First-principles data

[HSE06 (relaxed in HSE06)] interstitial H in amorphous Ga-Zn oxide (Ga:Zn = 5:1), 174-atom sample no. 1, Fermi level at the conduction band minimum, against ½H2 (remark: a learned potential made the glass; not checked against measurements): defect formation energy at the lowest-energy site, q = +1 = -0.54 eV, formation energy at the most stable site in charge state -1 (hydride only at charge -1) = 0.29 eV
[HISS] H_i defect in amorphous In-Ga-Zn oxide, cation ratio In:Ga:Zn = 3:1:2, 168-atom supercell, sample 2, EF at the CBM, referenced to ½H₂ (remark: a learned potential made the glass; not checked against measurements): defect formation energy at the lowest-energy site, q = +1 = -1.03 eV, formation energy at the most stable site in charge state -1 (hydride only at charge -1) = 0.07 eV
[hybrid DFT (HSE06)] interstitial H in amorphous In-Zn oxide (In:Zn = 5:1), 174-atom sample no. 3, Fermi level at the conduction band minimum, against ½H2 (remark: a learned potential made the glass; not checked against measurements; includes a lasting rearrangement of the glass): defect formation energy at the lowest-energy site (q = -1, OH beside two trapped electrons) = -0.73 eV
[DFT (r2SCAN)] H_i defect in amorphous In-Ga-Zn oxide, cation ratio In:Ga:Zn = 1:4:1, 174-atom supercell, sample 3, EF at the CBM, referenced to ½H₂ (remark: a learned potential made the glass; not checked against measurements; includes a lasting rearrangement of the glass): defect formation energy at the lowest-energy site (q = -1, OH beside two trapped electrons) = 0.12 eV
[HISS] H interstitial in amorphous InGaZnO₄ (cooling rate 3 K/ps), 168-atom supercell, sample 8, EF at the CBM, referenced to ½H₂ (remark: a learned potential made the glass; not checked against measurements): defect formation energy at the lowest-energy site, q = +1 = -0.53 eV, formation energy at the most stable site in charge state -1 (hydride only at charge -1) = 0.30 eV
[HSE06 (relaxed in HSE06)] oxygen vacancy in amorphous mixed In–Ga oxide, metal ratio In:Ga = 1:1, 180-atom supercell, sample 3, EF at the CBM, referenced to ½O₂ (remark: a learned potential made the glass; not checked against measurements): defect formation energy at the lowest-energy site, q = 0 = 2.45 eV
[DFT (r2SCAN)] H interstitial in an amorphous In-Zn mixed oxide (In:Zn = 1:2 by moles of metal), 156-atom supercell, sample 1, EF at the CBM, referenced to ½H₂ (remark: a learned potential made the glass; not checked against measurements; the trap may ionise in a larger cell; includes a lasting rearrangement of the glass): defect formation energy at the lowest-energy site (q = -1, OH beside two trapped electrons) = 0.89 eV
[HSE06 (relaxed in HSE06)] oxygen vacancy in amorphous mixed In–Zn oxide, metal ratio In:Zn = 1:3, 153-atom supercell, sample 2, EF at the CBM, referenced to ½O₂ (remark: a learned potential made the glass; not checked against measurements): defect formation energy at the lowest-energy site, q = +2 = 1.64 eV, defect formation energy at the lowest-energy site, q = 0 = 2.67 eV
[DFT (r2SCAN)] interstitial H in amorphous In-Ga-Zn oxide (In:Ga:Zn = 2:1:1), 171-atom sample no. 5, Fermi level at the conduction band minimum, against ½H2 (remark: a learned potential made the glass; not checked against measurements; the trap may ionise in a larger cell; includes a lasting rearrangement of the glass): defect formation energy at the lowest-energy site (q = -1, OH beside two trapped electrons) = 0.26 eV
[DFT (r2SCAN)] H_i defect in amorphous In-Ga-Zn oxide, cation ratio In:Ga:Zn = 1:2:1, 171-atom supercell, sample 6, EF at the CBM, referenced to ½H₂ (remark: a learned potential made the glass; not checked against measurements; includes a lasting rearrangement of the glass): defect formation energy at the lowest-energy site (q = -1, OH beside two trapped electrons) = 0.29 eV
[HISS] interstitial H in amorphous In-Ga-Zn oxide (In:Ga:Zn = 10:1:1), 177-atom sample no. 2, Fermi level at the conduction band minimum, against ½H2 (remark: a learned potential made the glass; not checked against measurements): defect formation energy at the lowest-energy site, q = +1 = -1.66 eV, formation energy at the most stable site in charge state -1 (hydride only at charge -1) = 0.13 eV
[hybrid DFT (HSE06)] interstitial H in amorphous In-Ga oxide (In:Ga = 2:1), 180-atom sample no. 4, Fermi level at the conduction band minimum, against ½H2 (remark: a learned potential made the glass; not checked against measurements; includes a lasting rearrangement of the glass): defect formation energy at the lowest-energy site (q = -1, OH beside two trapped electrons) = 0.22 eV
[DFT (r2SCAN)] interstitial H in amorphous In-Ga-Zn oxide (In:Ga:Zn = 2:1:3), 162-atom sample no. 1, Fermi level at the conduction band minimum, against ½H2 (remark: a learned potential made the glass; not checked against measurements): defect formation energy at the lowest-energy site, q = +1 = -1.55 eV, formation energy at the most stable site in charge state -1 (hydride only at charge -1) = 0.93 eV
[DD-PBE0] H_i defect in amorphous In-Ga-Zn oxide, cation ratio In:Ga:Zn = 4:2:3, sample-averaged, Fermi level at the conduction band minimum (n-type limit), ½H₂ reference (remark: a learned potential made the glass; not checked against measurements): defect formation energy at the lowest-energy site, q = +1 = -0.98 eV, formation energy at the most stable site in charge state -1 (hydride only at charge -1) = 0.21 eV
[HSE06 (relaxed in HSE06)] H interstitial in an amorphous In-Zn mixed oxide (In:Zn = 1:1 by moles of metal), 162-atom supercell, sample 5, EF at the CBM, referenced to ½H₂ (remark: a learned potential made the glass; not checked against measurements): defect formation energy at the lowest-energy site, q = +1 = -1.46 eV, formation energy at the most stable site in charge state -1 (hydride only at charge -1) = 0.63 eV, defect formation energy at the lowest-energy site (q = -1, OH beside two trapped electrons) = 0.32 eV
[HISS] H_i defect in amorphous In-Ga-Zn oxide, cation ratio In:Ga:Zn = 2:2:1, 168-atom supercell, sample 5, EF at the CBM, referenced to ½H₂ (remark: a learned potential made the glass; not checked against measurements; the trap may ionise in a larger cell; includes a lasting rearrangement of the glass): defect formation energy at the lowest-energy site (q = -1, OH beside two trapped electrons) = 0.33 eV
[DFT (r2SCAN)] interstitial H in amorphous In-Zn oxide (In:Zn = 2:1), 168-atom sample no. 1, Fermi level at the conduction band minimum, against ½H2 (remark: a learned potential made the glass; not checked against measurements; includes a lasting rearrangement of the glass): defect formation energy at the lowest-energy site (q = -1, OH beside two trapped electrons) = -0.13 eV